First-principles data

When ordered Sb₂S₀.₅Se₀.₅Te₂ [C2/m] is calculated with PBE+D3(BJ), the D_calc is 6.314 g cm⁻³, the mean nearest-neighbour distance is 2.948 angstrom, the a is 19.57 angstrom, the b-axis length is 4.164 angstrom, the unit cell dimension c is 7.209 angstrom and the β angle of the conventional unit cell is 97.08 degrees.

We ran PBE on antiperovskite Sc₃SnC and found that its D_calc is 4.729 g cm⁻³, its mean nearest-neighbour distance is 2.455 angstrom, its a is 4.535 angstrom and its average nearest-neighbor distance at the 12-coordinate Sn site is 3.207 angstrom. Experimentally, it has a = 4.516 Å (cubic antiperovskite).

We ran PBEsol on PbSi2Ge3 [I-4m2] and found that its D_calc is 5.494 g cm⁻³, its mean nearest-neighbour distance is 2.469 angstrom, its a is 4.068 angstrom, its unit cell dimension c is 17.58 angstrom and its average nearest-neighbor distance at the 4-coordinate Pb site is 2.664 angstrom.

When TiHfSiGe [Pmmm] is calculated with PBEsol, the D_calc is 8.298 g cm⁻³, the mean nearest-neighbour distance is 2.630 angstrom, the a is 3.767 angstrom, the b-axis length is 4.616 angstrom, the unit cell dimension c is 7.528 angstrom and the average nearest-neighbor distance at the 12-coordinate Hf site is 2.916 angstrom.

When Al₂O₂Te [I4/mmm] is calculated with r²SCAN, the D_calc is 5.142 g cm⁻³, the mean nearest-neighbour distance is 2.176 angstrom, the a is 3.481 angstrom, the unit cell dimension c is 11.38 angstrom and the average nearest-neighbor distance at the 4-coordinate Al site is 1.922 angstrom.

We ran LDA on Mg4CdHgO6 [P2/m] and found that its D_calc is 6.733 g cm⁻³, its mean nearest-neighbour distance is 2.126 angstrom, its a is 5.286 angstrom, its b-axis length is 3.056 angstrom, its unit cell dimension c is 7.729 angstrom and its β angle of the conventional unit cell is 90.42 degrees.

When Al2PAs [P3m1] is calculated with PBEsol, the D_calc is 3.065 g cm⁻³, the mean nearest-neighbour distance is 2.395 angstrom, the a is 3.934 angstrom, the unit cell dimension c is 6.464 angstrom and the average nearest-neighbor distance at the 4-coordinate Al site is 2.414 angstrom.

When polydymite (Ni₃S₄) is calculated with PBE, the D_calc is 4.776 g cm⁻³, the mean nearest-neighbour distance is 2.217 angstrom, the a is 9.459 angstrom and the mean radius of the first coordination shell around the nickel site is 2.262 angstrom. Measurements on it find a density of 4.77 g/cm³ (cubic, 298 K) and a = 9.46 Å (cubic).

When TaW₂ZrS₈ [Pmm2] is calculated with PBE+D3(BJ), the D_calc is 6.637 g cm⁻³, the mean nearest-neighbour distance is 2.434 angstrom, the a is 3.265 angstrom, the b-axis length is 12.00 angstrom, the unit cell dimension c is 5.722 angstrom and the average nearest-neighbor distance at the 6-coordinate Zr site is 2.528 angstrom.

When TiNbRu₂ [P4/mmm] is calculated with PBEsol, the D_calc is 9.659 g cm⁻³, the mean nearest-neighbour distance is 2.651 angstrom, the a is 3.057 angstrom, the unit cell dimension c is 6.310 angstrom and the average nearest-neighbor distance at the 14-coordinate Nb site is 2.883 angstrom.

When Ni₂PBr [P-4m2] is calculated with PBEsol, the D_calc is 5.675 g cm⁻³, the mean nearest-neighbour distance is 2.223 angstrom, the a is 3.191 angstrom, the unit cell dimension c is 6.562 angstrom and the average nearest-neighbor distance at the 4-coordinate P site is 2.154 angstrom.

We ran PBEsol on inverse perovskite Ba₃PbO ((001)-plane biaxial strain: -2.4%) and found that its D_calc is 6.791 g cm⁻³, its mean nearest-neighbour distance is 2.894 angstrom, its distance from lead to the closest atom in its first coordination shell is 3.752 angstrom, its first-shell Pb bond distance (max.) is 3.827 angstrom and its out-of-plane strain ε⊥ for the (001) orientation is 1.434 %.

We ran PBE on CuAlCr4S8 [F-43m] (-0.75% biaxial strain in the (001) plane) and found that its D_calc is 3.756 g cm⁻³, its mean nearest-neighbour distance is 2.314 angstrom, its distance from sulfur to the closest atom in its first coordination shell is 2.290 angstrom, its first-shell S bond distance (max.) is 2.455 angstrom and its out-of-plane strain ε⊥ for the (001) orientation is 0.703 %.

When Cu₂GaBiSe₄ [I-4] is calculated with PBEsol, the D_calc is 6.176 g cm⁻³, the mean nearest-neighbour distance is 2.456 angstrom, the a is 5.780 angstrom, the unit cell dimension c is 11.62 angstrom and the average nearest-neighbor distance at the 4-coordinate Bi site is 2.820 angstrom.

When ordered ScIn₀.₅Al₀.₅O₃ [P-6m2] is calculated with r²SCAN, the D_calc is 4.654 g cm⁻³, the mean nearest-neighbour distance is 1.998 angstrom, the a is 3.387 angstrom, the unit cell dimension c is 11.77 angstrom and the average nearest-neighbor distance at the 5-coordinate In site is 2.046 angstrom.

We ran r²SCAN on LuScSi₂O₇ [C2/c] (ordering with C2 symmetry, 33% of pairs unlike) and found that its D_calc is 4.841 g cm⁻³, its mean nearest-neighbour distance is 1.721 angstrom, its a is 10.28 angstrom, its b-axis length is 8.699 angstrom, its unit cell dimension c is 6.657 angstrom and its β angle of the conventional unit cell is 116.6 degrees.

We ran rev-vdW-DF2 on AuAlH₄ [Cmmm] and found that its D_calc is 5.673 g cm⁻³, its mean nearest-neighbour distance is 1.631 angstrom, its a is 5.419 angstrom, its b-axis length is 7.378 angstrom, its unit cell dimension c is 3.338 angstrom and its average nearest-neighbor distance at the 2-coordinate Al site is 1.599 angstrom.

When SrGa₂In₂ [Imm2] is calculated with PBE, the D_calc is 5.803 g cm⁻³, the mean nearest-neighbour distance is 2.890 angstrom, the b-axis length is 4.893 angstrom, the unit cell dimension c is 11.63 angstrom and the mean radius of the first coordination shell around the indium site is 2.854 angstrom.

When RuMoWTiO₈ [Pm] is calculated with PBEsol, the D_calc is 7.175 g cm⁻³, the mean nearest-neighbour distance is 1.930 angstrom, the a is 4.768 angstrom, the b-axis length is 2.847 angstrom, the unit cell dimension c is 9.493 angstrom and the β angle of the conventional unit cell is 91.18 degrees.

We ran PBE on Y₂InN₃ [C2/m] and found that its D_calc is 6.518 g cm⁻³, its mean nearest-neighbour distance is 2.411 angstrom, its a is 5.963 angstrom, its b-axis length is 10.31 angstrom, its unit cell dimension c is 5.898 angstrom and its β angle of the conventional unit cell is 109.9 degrees.

We ran PBEsol on ordered Sc₀.₇₅In₀.₂₅N [Fmmm] and found that its D_calc is 5.491 g cm⁻³, its mean nearest-neighbour distance is 2.229 angstrom, its a is 6.369 angstrom, its b-axis length is 9.079 angstrom and its unit cell dimension c is 12.79 angstrom.

When ScTe2Sb3Se [R3m] is calculated with PBE+D3(BJ), the D_calc is 6.329 g cm⁻³, the mean nearest-neighbour distance is 2.914 angstrom, the a is 4.163 angstrom, the unit cell dimension c is 39.04 angstrom and the mean radius of the first coordination shell around the antimony site is 3.341 angstrom.

We ran PBE on ordered CdSnS₁.₅Te₀.₅ [Pmmm] and found that its D_calc is 5.777 g cm⁻³, its mean nearest-neighbour distance is 2.845 angstrom, its a is 4.072 angstrom, its b-axis length is 5.938 angstrom, its unit cell dimension c is 8.155 angstrom and its average nearest-neighbor distance at the 6-coordinate Cd site is 2.914 angstrom.

When Ga₂SbBN₄ [P-6m2] is calculated with rev-vdW-DF2, the D_calc is 4.609 g cm⁻³, the mean nearest-neighbour distance is 1.889 angstrom, the a is 3.272 angstrom, the unit cell dimension c is 12.75 angstrom and the average nearest-neighbor distance at the 3-coordinate Sb site is 1.889 angstrom.